First-principles data

| compound | space group | functional | result |
|---|---|---|---|
| SrLaAgGe | #216 | r²SCAN | permittivity at 633 nm (ε1) 6.9; permittivity at 633 nm (ε2) 19 |
| RhGa₂ | #63 | r²SCAN | mean interband ε2 from 800 to 2500 nm 23 |
| PrAuBi₂ | #129 | r2SCAN+rVV10 | nearest neighbours (Au–Bi) 2.96 Å; nearest neighbours (Bi–Bi) 3.28 Å; nearest neighbours (Pr–Bi) 3.32 Å |
| C₄H₇LiO₂ | #14 | r2SCAN+rVV10 | gap slope with pressure 22.6 meV/GPa; calculated gap slope with log volume -0.28 eV; calculated least direct gap slope with log volume -0.30 eV; hydrostatic bulk modulus 12.6 GPa |
| Ca₂Rh₂Sn₃ | #12 | r²SCAN | nearest neighbours (Rh–Sn) 2.68 Å; nearest neighbours (Ca–Rh) 2.94 Å |
| UAuSi | P-6m2 | r²SCAN | unscreened plasma energy of free electrons 2.33 eV; sunlight absorbed by an opaque piece 50 %; daylight through a 10 nm film 28 %; mean interband ε2 from 800 to 2500 nm 25 |
| AgOs(PO4)2 | C2/m | r²SCAN | electron mass (at 4° from a) 8.2 m_e; electron mass (along b) 15 m_e; electron mass (at 4° from the normal to the ab plane) 35 m_e |
| Sc₃MgCo₂ | #123 | r²SCAN | energy of formation -0.3 eV per atom |
| YRh2Pt3 | Cmmm | r²SCAN | states at the Fermi level 0.67 per eV per atom |
| LiAgIrF₆ | #15 | HSE | calculated band gap 1.6 eV |
| MoZn6 | Fm-3m | r²SCAN | bulk modulus 109 GPa |
| C8H18N3OP | P-1 | r2SCAN+rVV10 | bulk modulus 11 GPa |